DFT results

## C11H19Cl2FeN2PS (#2)
r²SCAN+rVV10 results
mean Bader charge (Cl): -0.69 e

## Ta2WSeS5 (#8)
r²SCAN+rVV10 results
mean Bader charge (Ta): 1.82 e
mean Bader charge (W): 1.40 e
mean Bader charge (Se): -0.67 e
mean Bader charge (S): -0.88 e